Calculated properties

Q: What does transition-state theory on ωB97M(2)//PBE0-D3(BJ) give for the gas-phase reaction GaCl2(OMe) → GaHCl2 + HCHO (remark: not checked against measurements)?
A: The log10 of the high-pressure-limit rate constant in s⁻¹ at 200 °C is -5.7, the log10 of the high-pressure-limit rate constant in s⁻¹ at 300 °C is -2.5 and the log10 of the high-pressure-limit rate constant in s⁻¹ at 400 °C is -0.2.

Q: What does transition-state theory on ωB97M(2)//PBE0-D3(BJ) give for the gas-phase reaction Zr(NMe2)3(OiPr) → Zr(NMe2)3(OH) + propene (remark: not checked against measurements)?
A: The log10 of the high-pressure-limit rate constant in s⁻¹ at 200 °C is -16.8, the log10 of the high-pressure-limit rate constant in s⁻¹ at 300 °C is -11.5 and the log10 of the high-pressure-limit rate constant in s⁻¹ at 400 °C is -7.7.

Q: What does transition-state theory on ωB97M-V//PBE0-D3(BJ) give for the gas-phase reaction GeH3(OEt) → GeH2 + EtOH (remark: not checked against measurements)?
A: The log10 of the high-pressure-limit rate constant in s⁻¹ at 200 °C is -12.5, the log10 of the high-pressure-limit rate constant in s⁻¹ at 300 °C is -7.9 and the log10 of the high-pressure-limit rate constant in s⁻¹ at 400 °C is -4.7.

Task: estimate the transition-state theory on CCSD(T)//PBE0-D3(BJ) result for the gas-phase reaction SeH(SH) → Se + H2S (remark: not checked against measurements; the saddle lies below the separated products; the products need a change of spin).
Answer: log10 of the high-pressure-limit rate constant in s⁻¹ at 200 °C -4.8, log10 of the high-pressure-limit rate constant in s⁻¹ at 300 °C -1.7 and log10 of the high-pressure-limit rate constant in s⁻¹ at 400 °C 0.5

Task: estimate the transition-state theory on ωB97M-V//PBE0-D3(BJ) result for the gas-phase reaction SiH3(OiPr) → SiH4 + Me2CO (remark: not checked against measurements).
Answer: log10 of the high-pressure-limit rate constant in s⁻¹ at 200 °C -18.5, log10 of the high-pressure-limit rate constant in s⁻¹ at 300 °C -13.0 and log10 of the high-pressure-limit rate constant in s⁻¹ at 400 °C -9.1

Q: What does transition-state theory on PBE0-D3(BJ) give for the gas-phase reaction SeH(NiPr2) → Se + HNiPr2 (remark: not checked against measurements; the products need a change of spin)?
A: The log10 of the high-pressure-limit rate constant in s⁻¹ at 200 °C is -1.7, the log10 of the high-pressure-limit rate constant in s⁻¹ at 300 °C is 0.9 and the log10 of the high-pressure-limit rate constant in s⁻¹ at 400 °C is 2.8.

Task: estimate the transition-state theory on ωB97M(2)//PBE0-D3(BJ) result for the gas-phase reaction GeH3(iPr) → GeH2 + C3H8 (remark: not checked against measurements).
Answer: log10 of the high-pressure-limit rate constant in s⁻¹ at 200 °C -14.7, log10 of the high-pressure-limit rate constant in s⁻¹ at 300 °C -9.7 and log10 of the high-pressure-limit rate constant in s⁻¹ at 400 °C -6.2

Task: estimate the transition-state theory on ωB97M(2)//PBE0-D3(BJ) result for the gas-phase reaction TaCl4(NHMe) → TaHCl4 + HN=CH2 (remark: not checked against measurements; the saddle lies below the separated products).
Answer: log10 of the high-pressure-limit rate constant in s⁻¹ at 200 °C -7.9, log10 of the high-pressure-limit rate constant in s⁻¹ at 300 °C -4.3 and log10 of the high-pressure-limit rate constant in s⁻¹ at 400 °C -1.8

Task: estimate the transition-state theory on PBE0-D3(BJ) result for the gas-phase reaction Ba(NMe2)2 → BaH(NMe2) + MeN=CH2 (remark: not checked against measurements; the saddle lies below the separated products).
Answer: log10 of the high-pressure-limit rate constant in s⁻¹ at 200 °C -1.1, log10 of the high-pressure-limit rate constant in s⁻¹ at 300 °C 2.5 and log10 of the high-pressure-limit rate constant in s⁻¹ at 400 °C 4.7

Task: estimate the transition-state theory on ωB97M-V//PBE0-D3(BJ) result for the gas-phase reaction ZnH(OiPr) → ZnH2 + Me2CO (remark: not checked against measurements).
Answer: log10 of the high-pressure-limit rate constant in s⁻¹ at 200 °C -1.5, log10 of the high-pressure-limit rate constant in s⁻¹ at 300 °C 1.1 and log10 of the high-pressure-limit rate constant in s⁻¹ at 400 °C 3.0

Q: What does transition-state theory on CCSD(T)//PBE0-D3(BJ) give for the gas-phase reaction SiCl3(OMe) → SiHCl3 + HCHO (remark: not checked against measurements)?
A: The log10 of the high-pressure-limit rate constant in s⁻¹ at 200 °C is -25.8, the log10 of the high-pressure-limit rate constant in s⁻¹ at 300 °C is -19.1 and the log10 of the high-pressure-limit rate constant in s⁻¹ at 400 °C is -14.3.

Task: estimate the transition-state theory on ωB97M-V//PBE0-D3(BJ) result for the gas-phase reaction La(vinyl)3 → LaH(vinyl)2 + C2H2 (remark: not checked against measurements; the saddle lies below the separated products).
Answer: log10 of the high-pressure-limit rate constant in s⁻¹ at 200 °C -4.6, log10 of the high-pressure-limit rate constant in s⁻¹ at 300 °C -0.9 and log10 of the high-pressure-limit rate constant in s⁻¹ at 400 °C 1.3

Task: estimate the transition-state theory on PBE0-D3(BJ) result for the gas-phase reaction MoO2(NMe2)2 → MoO2H(NMe2) + MeN=CH2 (remark: not checked against measurements).
Answer: log10 of the high-pressure-limit rate constant in s⁻¹ at 200 °C -9.7, log10 of the high-pressure-limit rate constant in s⁻¹ at 300 °C -5.7 and log10 of the high-pressure-limit rate constant in s⁻¹ at 400 °C -2.9

Q: What does transition-state theory on CCSD(T)//ωB97M-V give for the gas-phase reaction B(nPr)3 → BH(nPr)2 + propene (remark: not checked against measurements)?
A: The log10 of the high-pressure-limit rate constant in s⁻¹ at 200 °C is -1.0, the log10 of the high-pressure-limit rate constant in s⁻¹ at 300 °C is 1.4 and the log10 of the high-pressure-limit rate constant in s⁻¹ at 400 °C is 3.1.

Task: estimate the transition-state theory on ωB97M(2)//PBE0-D3(BJ) result for the gas-phase reaction GaH2(OMe) → GaH + MeOH (remark: not checked against measurements).
Answer: log10 of the high-pressure-limit rate constant in s⁻¹ at 200 °C -12.8, log10 of the high-pressure-limit rate constant in s⁻¹ at 300 °C -8.2 and log10 of the high-pressure-limit rate constant in s⁻¹ at 400 °C -4.9

Q: What does transition-state theory on PBE0-D3(BJ) give for the gas-phase reaction ZnH(NHtBu) → ZnH(NH2) + Me2C=CH2 (remark: not checked against measurements)?
A: The log10 of the high-pressure-limit rate constant in s⁻¹ at 200 °C is -15.9, the log10 of the high-pressure-limit rate constant in s⁻¹ at 300 °C is -10.8 and the log10 of the high-pressure-limit rate constant in s⁻¹ at 400 °C is -7.2.